Simulation summary

Within PBEsol on HSE06 geometries, Re on Al's site in wurtzite AlN in P63mc (charge -1, spin 5/2, about C3v symmetry, nucleus: Al with 4 N at 1.88 to 1.90 Å, 5.3 Å from the atom with the most spin, mean of 6 alike) (remark: the isotropic part lacks core polarization) is found to have an isotropic component of the aluminum-27 hyperfine interaction of 1.93 MHz and an axial part b of the aluminum-27 hyperfine interaction (A∥ = A_iso + 2b) of 0.19 MHz.
Within HSE06, Ca on Al's site next to F on O's site in α-Al2O3 in R-3c (charge +1, spin 1/2, about C1 symmetry, nucleus: Al with 6 O at 1.83 to 1.98 Å, 3.28 Å from the atom with the most spin) (remark: the isotropic part lacks core polarization) is found to have an isotropic component of the aluminum-27 hyperfine interaction of -10.7 MHz and an axial part b of the aluminum-27 hyperfine interaction (A∥ = A_iso + 2b) of 0.92 MHz.